mTASK predicts that a (101) film of Ra2TeH2 (about 8 Å thick (on the ordered crystal's own axes), with I for the outermost H) has an ionization energy of 3.92 eV.
RS-DDH predicts that a substitutional Al impurity at the Pt site in PtS₂O₈ (space group C2/m) (1/4 substitution) has a total spin magnetic moment of the cell of 1 μ_B and a maximum site-projected spin moment of 0.352 μ_B.
r²SCAN predicts that the (10-10) surface of TiPdAl (space group P63/mmc) (3.8 Å film) has a surface formation energy of 2.00 J m⁻².
GGA-PBEsol gives Nb₂MoNi (space group P4/mmm) a θ_D from elastic constants of 353.3 K.
r²SCAN predicts that a neutral vanadium antisite on the Al site (site 2 of 2) in V₁₂Al₃Ge (space group Pmmm) (periodic cell with 32 atoms) has a near-Fermi-level density of states (DOS, window half-width ≈ 0.4 eV) of 1.207 states/eV per atom.
GGA-PBEsol gives the LaAuZn₂In (100) surface (space group I4̄m2) (thickness t = 6.5 Å) a surface formation energy of 1.09 J m⁻².
r2SCAN-L predicts that a substitutional Ru impurity at the Nb site in 2H-NbS₂ (1/8 substitution) (remark: doubtful: it includes the strain energy of another functional's geometry) has a ΔE_sub of 1.17 eV.
r2SCAN-L gives Sc3Ru2Ir (space group P4/mmm) a near-Fermi-level density of states (DOS, window half-width ≈ 0.2 eV) of 0.574 states/eV per atom.
GGA-PBEsol gives a neutral H interstitial in Sr2PtH6 (space group Cmce) (36-atom cell) (remark: doubtful: it relaxed to a cell whose proportions differ from the given one's by over 8%) a total spin magnetic moment of the cell of 0.323 μ_B and a maximum site-projected spin moment of 0.079 μ_B.
GGA-PBEsol predicts that the SrMg₂P₂ (112̄0) surface (space group P3̄m1) (thickness t = 12.8 Å) has a surface formation energy of 0.95 J m⁻².
GGA-PBEsol predicts that Ag₅F₃Br₂ (space group C2/m) has a calculated E_gap of 0.00 eV.
r2SCAN+SOC gives a neutral Au-site vacancy in TiAuAl₂ (space group P4/mmm) (32-atom supercell, referenced to the pure elements) a formation energy of 2.76 eV.
GGA-PBEsol predicts that Fe₃Ni (space group Immm) has a net magnetic moment μ of 2.11 Bohr magnetons per atom.
r2SCAN+SOC gives a neutral Te-on-Sn antisite (site 2 of 2) in PbSn3Te4 (space group Cmmm) (32-atom cell, from the pure elements) (remark: doubtful: it includes the strain energy of another functional's geometry) a formation energy of 1.34 eV.
MS1 gives a neutral Ta-on-Sn antisite in TaSn2Pt2Se10 (space group P-3m1) (45-atom cell) a near-Fermi-level density of states (DOS, window half-width ≈ 0.4 eV) of 0.222 states/eV per atom.
HSE predicts that CaMg2V2O8 (space group R3m) has an atomic volume of 11.9 Å3/atom.
WC predicts that FeBi₂ (space group I4/mcm) has a near-Fermi-level density of states (DOS, window half-width ≈ 0.2 eV) of 0.921 states/eV per atom, a DOS spin polarization near E_F of -62.62 % and a maximum site-projected spin moment of 2.571 μ_B.
LDA predicts that the TiNiAg (110) surface (space group I4mm) (thickness t = 13.4 Å) has a calculated E_gap of 0.00 eV.
WC predicts that the KAt (001) surface (space group Fm3̄m) (thickness t = 14.4 Å) (remark: doubtful: it includes the strain energy of another functional's geometry) has a surface formation energy of 0.08 J m⁻².
LDA predicts that the (010) surface of SnGeSeTe (space group R3m) (10.4 Å film) (remark: doubtful: it includes the strain energy of another functional's geometry) has a surface formation energy of 0.47 J m⁻².
MVS predicts that Se substituting for Br in Cs4Cl3Br (space group Pm-3m) (1 in 4) has a total spin magnetic moment of the cell of 0.994 μ_B and a maximum site-projected spin moment of 0.507 μ_B.
GGA-PBEsol gives Mg₂HgSe₃ (space group Cc) a m_e* of 0.13 m_e.
LDA gives the (010) surface of Ca2N2I (space group C2/c) (8.1 Å film) an ionization energy of 3.00 eV.
r²SCAN predicts that the MgLaRhSi₂ (100) surface (space group I4̄m2) (thickness t = 4.1 Å) has an average distance from each atom to its closest neighbor of 2.561 Å, a slab thickness between the outermost nuclei of 3.703 Å and a shortest interatomic distance d_min of 2.372 Å.
WC gives Hf₂O (space group Pnnm) a near-Fermi-level density of states (DOS, window half-width ≈ 0.2 eV) of 0.313 states/eV per atom.
r2SCAN+SOC predicts that a substitutional Zr impurity at the Hf site (4-fold site) in Hf₆PdAs₂ (space group P31m) (1/18 substitution) (remark: doubtful: it includes the strain energy of another functional's geometry) has a ΔE_sub of -0.03 eV.
HSE gives LaCeIr₂Ga₆ (space group Amm2) a near-Fermi-level density of states (DOS, window half-width ≈ 0.4 eV) of 0.565 states/eV per atom.
r2SCAN+rVV10 predicts that the IrRh₂CoAl₄ (101̄0) surface (space group R3̄m) (thickness t = 6.0 Å) has a net magnetic moment μ of 0.13 Bohr magnetons per atom.
HISS predicts that the Mg₂Zn₃SSe₄ (100) surface (space group Imm2) (thickness t = 8.0 Å) has a CBM depth below vacuum of 3.22 eV.
GGA-PBEsol gives RhAg₈ (space group I4/mmm) a c33 of 161.0 GPa, a c44 of 55.87 GPa, a maximum phonon frequency at Γ (simulation cell) of 171.5 cm^-1, a ν_VRH of 0.369, a polycrystalline longitudinal elastic wave velocity v_l of 4.074 km/s and a v_t (polycrystal) of 1.854 km/s.
r2SCAN+D3(BJ) gives a 2D slab of V₂Se (space group P4/nmm) (1L) a vacuum work function of 4.06 eV.
r2SCAN+rVV10 gives antiperovskite Sc₃InN a near-Fermi-level density of states (DOS, window half-width ≈ 0.4 eV) of 0.455 states/eV per atom.